The band of the antisymmetric C-H stretch of CH3 bonded to Si (6 modes per cell) at the reacting site after the step N-H* + SiMe3(NMe2) → N-SiMe3* + HNMe2 on Si(100)-(2×1), with one NH2 and one H on each dimer, and every NH2 on the same side of the row (1.2 nm² cell) was studied in DFT (PBEsol) (remark: not checked against measurements; the product may have lower forms), where its infrared band strength per cell for out-of-plane polarisation equals 13 km/mol.